DFT results

HLE16 predicts that P substituting for O (site 2 of 2) in GeO2 (I-4) (1 in 24) has a total spin moment per cell of 0.996 μB and a largest local magnetic moment (spin contribution) of 0.504 μB. DFT-PBEsol gives a chromium substitutional on germanium (CrGe) in Zr₃GeO₈ (I4̄2m) (substitution level 1/4) a total spin moment per cell of 2 μB and a largest local magnetic moment (spin contribution) of 1.577 μB. r2SCAN+D3(BJ) gives a gallium substitutional on zinc (GaZn) (site 1 of 2) in Zn₂In₂S₅ (R3m) (substitution level 1/8) (remark: doubtful: the moment doesn't fit the electron count, so bands are partly filled on this k-mesh) a total spin moment per cell of 0.556 μB and a largest local magnetic moment (spin contribution) of 0.093 μB. DFT-PBEsol predicts that Sn substituting for In (site 1 of 2) in In2Al4P5As (P3m1) (25% Sn) (remark: doubtful) has a total spin moment per cell of 0.222 μB and a largest local magnetic moment (spin contribution) of 0.028 μB. PBEsol+D3 gives an arsenic substitutional on oxygen (AsO) in rutile tin dioxide (P4₂/mnm) (substitution level 1/16) (remark: doubtful: the k-mesh, or the interpolation on it, may be too coarse) a total spin moment per cell of 0.926 μB. rev-vdW-DF2 gives Ag substituting for Zr in ZrS3 (P21/m) (25% Ag) (remark: doubtful) a total spin moment per cell of 0.447 μB and a largest local magnetic moment (spin contribution) of 0.075 μB. r2SCAN+rVV10 gives an oxygen substitutional on fluorine (OF) in CaNiF₆ (R3̄) (substitution level 1/24) a total spin moment per cell of 1 μB and a largest local magnetic moment (spin contribution) of 0.844 μB. DFT-r2SCAN gives a titanium substitutional on hafnium (TiHf) in Hf₂TaPt₉ (P4/mmm) (substitution level 1/4) (remark: doubtful) a total spin moment per cell of 0.957 μB. PBEsol+U predicts that Ti substituting for Ta in K4Ta3BiO12 (Im-3m) (1 in 6) (remark: doubtful) has a total spin moment per cell of 0.232 μB and a largest local magnetic moment (spin contribution) of 0.017 μB. WC gives a cobalt substitutional on ruthenium (CoRu) in ZrRuIrAl (F4̄3m) (substitution level 1/8) a total spin moment per cell of 0.997 μB and a largest local magnetic moment (spin contribution) of 0.951 μB. PBEsol+SOC gives Ta substituting for V in Mg3VO4 (Cmmm) (1 in 4) a total spin moment per cell of 0.070 μB, a largest local magnetic moment (spin contribution) of 2.370 μB and a highest atom-resolved orbital moment mL in absolute value of 0.105 μB. DFT-r2SCAN predicts that a neutral arsenic vacancy (VAs) in In₂PAs (P3m1) (36-atom supercell) (remark: doubtful) has a total spin moment per cell of 0.247 μB and a largest local magnetic moment (spin contribution) of 0.022 μB. optB88-vdW gives a nitrogen substitutional on oxygen (NO) in sodium peroxide (NaO) (P6₃/mmc) (substitution level 1/16) a total spin moment per cell of 1.001 μB and a largest local magnetic moment (spin contribution) of 0.461 μB. r2SCAN+rVV10 predicts that a neutral Re-on-Mo antisite in Mo2VReTe8 (Imm2) (24-atom cell) (remark: doubtful) has a total spin moment per cell of 0.250 μB and a largest local magnetic moment (spin contribution) of 1.098 μB. DFT-HSE06 gives a neutral cadmium vacancy (VCd) (site 4 of 5) in Cd₅ZnS₄Se₂ (Cm) (24-atom supercell) (remark: doubtful) a total spin moment per cell of 2 μB. DFT-HSE06 predicts that an iron substitutional on bismuth (FeBi) in La₇Bi₂SbN₂ (I4/mmm) (substitution level 1/4) has a total spin moment per cell of 3.01 μB and a largest local magnetic moment (spin contribution) of 3.327 μB. DFT-PBEsol predicts that a neutral rubidium vacancy (VRb) (site 1 of 2) in RbTe (P6̄2m) (36-atom supercell) (remark: doubtful) has a total spin moment per cell of 0.412 μB and a largest local magnetic moment (spin contribution) of 0.035 μB. r2SCAN+D3(BJ)-ATM predicts that a sodium substitutional on zinc (NaZn) in ilmenite-type zinc metasilicate (substitution level 1/8) has a total spin moment per cell of 1 μB and a largest local magnetic moment (spin contribution) of 0.062 μB. DFT-r2SCAN predicts that a neutral zirconium vacancy (VZr) (site 1 of 2) in Zr₂TiGeO₈ (P1) (36-atom supercell) has a total spin moment per cell of 4 μB and a largest local magnetic moment (spin contribution) of 1.126 μB. DFT-PBEsol predicts that a fluorine substitutional on hydrogen (FH) in CeIrAlH₂ (P6₃/mmc) (substitution level 1/12) (remark: doubtful) has a total spin moment per cell of 3.97 μB. DFT-r2SCAN predicts that a neutral titanium vacancy (VTi) (site 3 of 3) in LiTi₃O₆ (R3) (40-atom supercell) has a total spin moment per cell of 0.000 μB and a largest local magnetic moment (spin contribution) of 0.000 μB. DFT-PBEsol predicts that a nickel substitutional on molybdenum (NiMo) (site 2 of 2) in beta-magnesium molybdate (substitution level 1/4) has a total spin moment per cell of 4 μB and a largest local magnetic moment (spin contribution) of 1.371 μB. r2SCAN+rVV10 gives Co substituting for Rh (site 2 of 2) in Ru3Rh (P-6m2) (11.1% Co) (remark: doubtful) a total spin moment per cell of 1.428 μB. DFT-PBEsol predicts that a ruthenium substitutional on aluminum (RuAl) in iron monoaluminide (FeAl) (Pm3̄m) (substitution level 1/16) (remark: doubtful) has a total spin moment per cell of 10.64 μB. DFT-HSE06 gives an indium substitutional on mercury (InHg) in CuHgF₅ (P1̄) (substitution level 1/4) a total spin moment per cell of 1 μB and a largest local magnetic moment (spin contribution) of 1.212 μB. DFT-PBEsol gives a manganese substitutional on tin (MnSn) in ilmenite-type calcium stannate (substitution level 1/6) a total spin moment per cell of 3 μB and a largest local magnetic moment (spin contribution) of 2.571 μB. v2-sregTM gives a neutral platinum antisite on the iron site (PtFe) (site 2 of 3) in Fe₃PtAl₄ (P4/mmm) (32-atom supercell) (remark: doubtful) a total spin moment per cell of 2.116 μB. DFT-PBEsol gives a neutral thallium interstitial (Tlᵢ) in Rb₂KTlI₄ (P2/m) (32-atom supercell) a total spin moment per cell of 1 μB and a largest local magnetic moment (spin contribution) of 0.181 μB. DFT-r2SCAN predicts that a neutral zinc vacancy (VZn) (next to 2 S and 2 Se) in CdZn₃S₃Se (Pma2) (32-atom supercell) (remark: doubtful: the moment doesn't fit the electron count, so bands are partly filled on this k-mesh) has a total spin moment per cell of 0.889 μB and a largest local magnetic moment (spin contribution) of 0.176 μB. DFT-r2SCAN gives a tin substitutional on bismuth (SnBi) in tristrontium dibismuthide (Sr₃Bi₂) (P3̄m1) (substitution level 1/12) (remark: doubtful: the moment doesn't fit the electron count, so bands are partly filled on this k-mesh) a total spin moment per cell of 0.889 μB and a largest local magnetic moment (spin contribution) of 0.305 μB. DFT-HSE06 predicts that a sodium substitutional on zinc (NaZn) in wurtzite zinc sulfide (P6₃mc) (substitution level 1/18) (remark: doubtful) has a total spin moment per cell of 0.250 μB and a largest local magnetic moment (spin contribution) of 0.029 μB. DFT-r2SCAN predicts that a hydrogen substitutional on oxygen (HO) in 3R-LaCuO₂ (substitution level 1/16) (remark: doubtful) has a total spin moment per cell of 0.361 μB and a largest local magnetic moment (spin contribution) of 0.011 μB.